Simulation summary

Compound & Case & Theory & Remark & Result \\
\hline
Ge DB backed by three Ge atoms near the Ge(001)/GeO₂ interface & 0.9 Å into the Ge from interface 1, total charge 0, reaction: Ge-H + H2O → Ge-OH + H2 & r²SCAN + harmonic transition-state theory & one path at one site in one model; only H's modes are counted; no tunnelling; not checked against measurements & hydrogen/deuterium rate ratio of the forward reaction at 125 °C 4.7; hydrogen/deuterium rate ratio of the forward reaction at 400 °C 2.7 \\
a regular Si-O bond near the interface of SiO2 on the polar faces of 4H-SiC & 0.1 Å into the amorphous SiO2 from interface 1, the Si face, (0001), of 4H-SiC against SiO2, total charge 0, reaction: Si-O + H2 → Si-H + H-O & r²SCAN + harmonic transition-state theory & one path at one site in one model; the reactants have a lower arrangement; only H's modes are counted; no tunnelling; not checked against measurements & hydrogen/deuterium rate ratio of the forward reaction at 125 °C 2.3; hydrogen/deuterium rate ratio of the forward reaction at 400 °C 2.1 \\
normal In-O bond near the interface of a-Al₂O₃ on a-InGaZnO₄ & 3.3 Å into the amorphous InGaZnO4 from interface 2, total charge 0, reaction: In-O + H2 → In-H + H-O & r²SCAN + harmonic transition-state theory & one path at one site in one model; may include a change elsewhere in the stack; only H's modes are counted, with one too many at the saddle; no tunnelling; not checked against measurements & hydrogen/deuterium rate ratio of the forward reaction at 125 °C 1.1; hydrogen/deuterium rate ratio of the forward reaction at 400 °C 1.2 \\
defect-free O site near the all-amorphous interface of SiO₂ on InGaZnO₄ & 2.2 Å into the amorphous InGaZnO4 from interface 2, total charge +1, reaction: O-H → H on another O, sought towards the channel's middle & r²SCAN + harmonic transition-state theory & one path at one site in one model; only H's modes are counted; no tunnelling; not checked against measurements & hydrogen/deuterium rate ratio of the forward reaction at 125 °C 3.6; hydrogen/deuterium rate ratio of the forward reaction at 400 °C 2.3 \\
Ga dangling bond with two As and one O back-bond near the Al₂O₃/cation-terminated In₀.₅Ga₀.₅As(001) interface & 0.5 Å into the In0.5Ga0.5As from interface 2, the lower cation-terminated (001) face of In0.5Ga0.5As against Al2O3, total charge +1, reaction: Ga-H + H in a bond of the channel → bare Ga + H2 & r²SCAN + harmonic transition-state theory & one path at one site in one model; the bonds that change differ from those named; only H's modes are counted; no tunnelling; not checked against measurements & hydrogen/deuterium rate ratio of the forward reaction at 125 °C 1.7; hydrogen/deuterium rate ratio of the forward reaction at 400 °C 1.6; reverse H/D kinetic isotope effect at 125 °C 2.2; reverse H/D kinetic isotope effect at 400 °C 2.0 \\
an O vacancy near the interface of Al2O3 on Si(001) & 0.2 Å into the amorphous Al2O3 from interface 1, the upper (001) face of Si against Al2O3, total charge +1, reaction: H in the O vacancy → the vacancy + H on a nearby anion & r²SCAN + harmonic transition-state theory & one path at one site in one model; more than one step, with one saddle converged; only H's modes are counted; no tunnelling; not checked against measurements & hydrogen/deuterium rate ratio of the forward reaction at 125 °C 2.4; hydrogen/deuterium rate ratio of the forward reaction at 400 °C 1.8; reverse H/D kinetic isotope effect at 125 °C 5.9; reverse H/D kinetic isotope effect at 400 °C 2.9 \\
unsaturated bond on a Ga atom bonded to three N atoms, close to the interface of Al₂SiO₅ on GaN(0001) & 0.9 Å into the GaN from interface 1, the Ga face, (0001), of GaN against Al2SiO5, total charge 0, reaction: Ga• + H2 → Ga-H + H & r²SCAN + harmonic transition-state theory & one path at one site in one model; the released atom ends up bonded, not free; only H's modes are counted; no tunnelling; not checked against measurements & hydrogen/deuterium rate ratio of the forward reaction at 125 °C 4.4; hydrogen/deuterium rate ratio of the forward reaction at 400 °C 2.6 \\
regular Si-Si bond near the SiO₂/Si₀.₅Ge₀.₅(001) interface with Si₀.₅Ge₀.₅ strained to Si & 1.6 Å into the Si0.5Ge0.5 from interface 1, total charge 0, reaction: among the atoms of Si-Si + H2O, a step that breaks Si-Si and O-H and forms Si-O, Si-H and Si-O & r²SCAN + harmonic transition-state theory & one path at one site in one model; a more direct path may be much lower; only H's modes are counted; no tunnelling; not checked against measurements & hydrogen/deuterium rate ratio of the forward reaction at 125 °C 4.8; hydrogen/deuterium rate ratio of the forward reaction at 400 °C 2.7; reverse H/D kinetic isotope effect at 125 °C 1.8; reverse H/D kinetic isotope effect at 400 °C 1.6 \\
a Si dangling bond (backed by two Ge and one Si) near the interface of HfO2/SiO2 on Si0.75Ge0.25(001) strained to Si & 0.6 Å into the Si0.75Ge0.25 from interface 4, the lower (001) face of Si0.75Ge0.25 against SiO2, total charge 0, reaction: Si-F + H2O → Si-OH + HF & r²SCAN + harmonic transition-state theory & one path at one site in one model; only H's modes are counted, with one too many at the saddle; no tunnelling; not checked against measurements & hydrogen/deuterium rate ratio of the forward reaction at 125 °C 2.2; hydrogen/deuterium rate ratio of the forward reaction at 400 °C 1.6; reverse H/D kinetic isotope effect at 125 °C 1.7; reverse H/D kinetic isotope effect at 400 °C 1.3 \\
near-interface trivalent silicon (two Si back bonds, one O back bond), HfSiO₄ on Si(001) & 0.6 Å into the Si from interface 2, the lower (001) face of Si against HfSiO4, total charge +1, reaction: Si-H + H on an anion → bare Si + H2 & r²SCAN + harmonic transition-state theory & one path at one site in one model; the reactants have a lower arrangement; only H's modes are counted; no tunnelling; the same calculation in HSE06 missed its lab check & hydrogen/deuterium rate ratio of the forward reaction at 125 °C 2.7; hydrogen/deuterium rate ratio of the forward reaction at 400 °C 1.7 \\
O vacancy near the interface between amorphous Al₂O₃ and bixbyite In₂O₃(001), Al₂O₃ on top & 1.1 Å into the amorphous Al2O3 from interface 2, total charge +1, reaction: H in the O vacancy → the vacancy + H on a nearby anion & r²SCAN + harmonic transition-state theory & one path at one site in one model; an end point may not be fully relaxed; more than one step, with one saddle converged; only H's modes are counted, with one too many at the saddle; no tunnelling; not checked against measurements & hydrogen/deuterium rate ratio of the forward reaction at 125 °C 0.4; hydrogen/deuterium rate ratio of the forward reaction at 400 °C 0.7 \\
near-interface Si DB (three O back bonds) in nitrided SiO₂ on Si(110) & 6.1 Å into the amorphous SiO2 from interface 1, total charge 0, reaction: Si• + H2 → Si-H + H & r²SCAN + harmonic transition-state theory & one path at one site in one model; only H's modes are counted; no tunnelling; the same calculation in HSE06 missed its lab check & hydrogen/deuterium rate ratio of the forward reaction at 125 °C 5.1; hydrogen/deuterium rate ratio of the forward reaction at 400 °C 3.0; reverse H/D kinetic isotope effect at 125 °C 2.2; reverse H/D kinetic isotope effect at 400 °C 1.8 \\
a regular Al-O bond near the interface of amorphous Al2O3 on amorphous InGaZn4O7 & 1.3 Å into the amorphous Al2O3 from interface 2, total charge 0, reaction: among the atoms of Al-O + HF, a step that breaks Ga-O, In-O, Zn-F, Zn-O, O-Al, O-H, Al-O and Al-O and forms In-O, Zn-O, O-Al, O-H, O-Al, Al-O, Al-F and Al-F & r²SCAN + harmonic transition-state theory & one path at one site in one model; a more direct path may be much lower; more than one step, with one saddle converged; only H's modes are counted, with one too many at the saddle; no tunnelling; not checked against measurements & hydrogen/deuterium rate ratio of the forward reaction at 125 °C 0.9; hydrogen/deuterium rate ratio of the forward reaction at 400 °C 0.9; reverse H/D kinetic isotope effect at 125 °C 1.1; reverse H/D kinetic isotope effect at 400 °C 1.0 \\
regular Si-O bond near the interface of orthorhombic Hf0.5Zr0.5O2(100) on amorphous SiO2 & 0.6 Å into the amorphous SiO2 from interface 1, total charge 0, reaction: among the atoms of Si-O + HF, a step that breaks Hf-O, Hf-O, Si-O, Si-F and O-H and forms Hf-O, Hf-O, Si-F, Si-O and O-H & r²SCAN + harmonic transition-state theory & one path at one site in one model; a more direct path may be much lower; may include a change elsewhere in the stack; more than one step, with one saddle converged; only H's modes are counted, with one too many at the saddle; no tunnelling; not checked against measurements & hydrogen/deuterium rate ratio of the forward reaction at 125 °C 1.2; hydrogen/deuterium rate ratio of the forward reaction at 400 °C 1.1; reverse H/D kinetic isotope effect at 125 °C 1.0; reverse H/D kinetic isotope effect at 400 °C 1.0 \\
oxygen vacancy near the Al₂O₃/Ge(001) interface & 0.4 Å into the amorphous Al2O3 from interface 1, the upper (001) face of Ge against Al2O3, total charge +1, reaction: H in the O vacancy → the vacancy + H on a nearby anion & r²SCAN + harmonic transition-state theory & one path at one site in one model; an end point may not be fully relaxed; may include a change elsewhere in the stack; only H's modes are counted, with one too many at the saddle; no tunnelling; not checked against measurements & hydrogen/deuterium rate ratio of the forward reaction at 125 °C 0.5; hydrogen/deuterium rate ratio of the forward reaction at 400 °C 0.7 \\
O-vacancy defect near the interface of an amorphous HfO₂ film on amorphous In₃GaZn₂O₈ & 0.1 Å into the amorphous HfO2 from interface 1, total charge +1, reaction: H in the O vacancy → the vacancy + H on a nearby anion & r²SCAN + harmonic transition-state theory & one path at one site in one model; only H's modes are counted; no tunnelling; not checked against measurements & hydrogen/deuterium rate ratio of the forward reaction at 125 °C 1.9; hydrogen/deuterium rate ratio of the forward reaction at 400 °C 1.6 \\
Si2N2O on Si(001) & Si dangling bond (backed by three Si, a centre of the Pb family) near the interface, 0.8 Å into the Si from interface 1, total charge -1, reaction: Si-H + H in a bond of the channel → bare Si + H2 & r²SCAN + harmonic transition-state theory & one path at one site in one model; the bonds that change differ from those named; only H's modes are counted; no tunnelling; the same calculation in HSE06 missed its lab check & hydrogen/deuterium rate ratio of the forward reaction at 125 °C 2.6; hydrogen/deuterium rate ratio of the forward reaction at 400 °C 1.9; reverse H/D kinetic isotope effect at 125 °C 3.4; reverse H/D kinetic isotope effect at 400 °C 2.4 \\
a regular O atom near the interface of amorphous HfO2 on amorphous InGaZn4O7 & 3.1 Å into the amorphous HfO2 from interface 2, total charge +1, reaction: O-H → H on another O, sought towards the channel's middle & r²SCAN + harmonic transition-state theory & one path at one site in one model; only H's modes are counted, with one too many at the saddle; no tunnelling; not checked against measurements & hydrogen/deuterium rate ratio of the forward reaction at 125 °C 1.8; hydrogen/deuterium rate ratio of the forward reaction at 400 °C 1.4 \\
oxygen vacancy near the Si₄O₅N₂/Si(001) interface & 0.3 Å into the amorphous Si4O5N2 from interface 1, total charge 0, reaction: Si-Si + HCl → Si-Cl + H-Si & r²SCAN + harmonic transition-state theory & one path at one site in one model; only H's modes are counted; no tunnelling; not checked against measurements & hydrogen/deuterium rate ratio of the forward reaction at 125 °C 2.5; hydrogen/deuterium rate ratio of the forward reaction at 400 °C 1.9; reverse H/D kinetic isotope effect at 125 °C 2.6; reverse H/D kinetic isotope effect at 400 °C 1.9 \\
a regular O atom near the interface of amorphous HfO2 on amorphous InGa3Zn2O8 & 1.7 Å into the amorphous InGa3Zn2O8 from interface 2, total charge +1, reaction: O-H → H on another O, sought towards the channel's middle & r²SCAN + harmonic transition-state theory & one path at one site in one model; only H's modes are counted, with one too many at the saddle; no tunnelling; not checked against measurements & hydrogen/deuterium rate ratio of the forward reaction at 125 °C 1.9; hydrogen/deuterium rate ratio of the forward reaction at 400 °C 1.4; reverse H/D kinetic isotope effect at 125 °C 2.0; reverse H/D kinetic isotope effect at 400 °C 1.5 \\
O-vacancy defect near the interface of an amorphous Al₂O₃ film on amorphous In₃GaZn₂O₈ & 0.4 Å into the amorphous In3GaZn2O8 from interface 1, total charge 0, reaction: the O vacancy + H2 → 2 H on its cations & r²SCAN + harmonic transition-state theory & one path at one site in one model; only H's modes are counted; no tunnelling; not checked against measurements & hydrogen/deuterium rate ratio of the forward reaction at 125 °C 4.2; hydrogen/deuterium rate ratio of the forward reaction at 400 °C 2.8; reverse H/D kinetic isotope effect at 125 °C 2.6; reverse H/D kinetic isotope effect at 400 °C 1.9 \\
defect-free O site near the all-amorphous interface of HfO₂ on In₂O₃ & 5.5 Å into the amorphous HfO2 from interface 2, total charge +1, reaction: O-H → H on another O, sought towards the channel's middle & r²SCAN + harmonic transition-state theory & one path at one site in one model; the reactants have a lower arrangement; only H's modes are counted; no tunnelling; not checked against measurements & hydrogen/deuterium rate ratio of the forward reaction at 125 °C 3.6; hydrogen/deuterium rate ratio of the forward reaction at 400 °C 2.3 \\
near-interface trivalent silicon (two Si back bonds, one O back bond), HfO₂ on Si(001) & 0.4 Å into the Si from interface 1, the upper (001) face of Si against HfO2, total charge +1, reaction: among the atoms of Si-H + H in a bond of the channel, a step that breaks Si-H, Si-O and Si-H and forms Si-Si, Si-H, O-H and Hf-O & r²SCAN + harmonic transition-state theory & one path at one site in one model; a more direct path may be much lower; only H's modes are counted; no tunnelling; not checked against measurements & hydrogen/deuterium rate ratio of the forward reaction at 125 °C 2.5; hydrogen/deuterium rate ratio of the forward reaction at 400 °C 1.9; reverse H/D kinetic isotope effect at 125 °C 4.8; reverse H/D kinetic isotope effect at 400 °C 2.6 \\
O-vacancy defect near the interface of an amorphous HfO₂ film on amorphous InGaZnO₄ & 2.0 Å into the amorphous InGaZnO4 from interface 2, total charge 0, reaction: the O vacancy + H2 → 2 H on its cations & r²SCAN + harmonic transition-state theory & one path at one site in one model; only H's modes are counted; no tunnelling; not checked against measurements & hydrogen/deuterium rate ratio of the forward reaction at 125 °C 3.0; hydrogen/deuterium rate ratio of the forward reaction at 400 °C 2.3; reverse H/D kinetic isotope effect at 125 °C 1.7; reverse H/D kinetic isotope effect at 400 °C 1.6 \\
Si₂Ge≡Ge• centre near the SiO₂/relaxed Si₀.₇₅Ge₀.₂₅(001) interface & 0.9 Å into the Si0.75Ge0.25 from interface 1, total charge 0, reaction: Ge• + H2 → Ge-H + H & r²SCAN + harmonic transition-state theory & one path at one site in one model; the released atom ends up bonded, not free; an end point may not be fully relaxed; only H's modes are counted; no tunnelling; the same calculation in HSE06 missed its lab check & hydrogen/deuterium rate ratio of the forward reaction at 125 °C 4.0; hydrogen/deuterium rate ratio of the forward reaction at 400 °C 2.7; reverse H/D kinetic isotope effect at 125 °C 2.4; reverse H/D kinetic isotope effect at 400 °C 1.8 \\
normal Al-O bond near the interface of a-Al₂O₃ on a-SiO₂ & 0.6 Å into the amorphous Al2O3 from interface 1, total charge 0, reaction: Al-O + H2 → Al-H + H-O & r²SCAN + harmonic transition-state theory & one path at one site in one model; only H's modes are counted, with one too many at the saddle; no tunnelling; not checked against measurements & hydrogen/deuterium rate ratio of the forward reaction at 125 °C 1.2; hydrogen/deuterium rate ratio of the forward reaction at 400 °C 1.3; reverse H/D kinetic isotope effect at 125 °C 2.0; reverse H/D kinetic isotope effect at 400 °C 1.4 \\
two-Si-backed N dangling-bond trap near Si₃N₄ on polar-face Al₀.₂₅Ga₀.₇₅N & 3.3 Å into the amorphous Si3N4 from interface 2, the N face, (000-1), of Al0.25Ga0.75N against Si3N4, total charge +1, reaction: N-H + H on an anion → bare N + H2 & r²SCAN + harmonic transition-state theory & one path at one site in one model; a lower spin state wasn't relaxed; only H's modes are counted; no tunnelling; not checked against measurements & hydrogen/deuterium rate ratio of the forward reaction at 125 °C 15.9; hydrogen/deuterium rate ratio of the forward reaction at 400 °C 4.7 \\
oxygen vacancy close to the interface between amorphous Al₂O₃ and (2̄01) β-Ga₂O₃ & 1.1 Å into the β-Ga2O3 from interface 1, total charge 0, reaction: the O vacancy + H2 → 2 H on its cations & r²SCAN + harmonic transition-state theory & one path at one site in one model; only H's modes are counted; no tunnelling; not checked against measurements & hydrogen/deuterium rate ratio of the forward reaction at 125 °C 2.1; hydrogen/deuterium rate ratio of the forward reaction at 400 °C 1.7; reverse H/D kinetic isotope effect at 125 °C 0.9; reverse H/D kinetic isotope effect at 400 °C 1.0 \\
an O vacancy near the interface of Al2O3 on GaN(0001) & 2.7 Å into the amorphous Al2O3 from interface 1, the Ga face, (0001), of GaN against Al2O3, total charge +1, reaction: H in the O vacancy → the vacancy + H on a nearby anion & r²SCAN + harmonic transition-state theory & one path at one site in one model; only H's modes are counted; no tunnelling; not checked against measurements & hydrogen/deuterium rate ratio of the forward reaction at 125 °C 2.3; hydrogen/deuterium rate ratio of the forward reaction at 400 °C 1.7; reverse H/D kinetic isotope effect at 125 °C 4.5; reverse H/D kinetic isotope effect at 400 °C 2.6 \\
regular Al-O bond near the interface of Al2O3 on Ga-terminated GaAs(001) & 1.2 Å into the amorphous Al2O3 from interface 1, the upper cation-terminated (001) face of GaAs against Al2O3, total charge 0, reaction: Al-O + H2O → Al-OH + H-O & r²SCAN + harmonic transition-state theory & one path at one site in one model; only H's modes are counted; no tunnelling; not checked against measurements & hydrogen/deuterium rate ratio of the forward reaction at 125 °C 3.9; hydrogen/deuterium rate ratio of the forward reaction at 400 °C 2.4 \\
oxygen vacancy close to the interface between amorphous SiO₂ and (2̄01) β-Ga₂O₃ & 1.0 Å into the β-Ga2O3 from interface 1, total charge +1, reaction: H in the O vacancy → the vacancy + H on a nearby anion & r²SCAN + harmonic transition-state theory & one path at one site in one model; only H's modes are counted; no tunnelling; not checked against measurements & hydrogen/deuterium rate ratio of the forward reaction at 125 °C 2.3; hydrogen/deuterium rate ratio of the forward reaction at 400 °C 1.8; reverse H/D kinetic isotope effect at 125 °C 4.6; reverse H/D kinetic isotope effect at 400 °C 2.6 \\
defect-free O site near the all-amorphous interface of Al₂O₃ on InGa₃Zn₂O₈ & 0.7 Å into the amorphous Al2O3 from interface 1, total charge +1, reaction: O-H → H on another O, sought towards the channel's middle & r²SCAN + harmonic transition-state theory & one path at one site in one model; the reactants have a lower arrangement; only H's modes are counted; no tunnelling; not checked against measurements & hydrogen/deuterium rate ratio of the forward reaction at 125 °C 4.0; hydrogen/deuterium rate ratio of the forward reaction at 400 °C 2.5 \\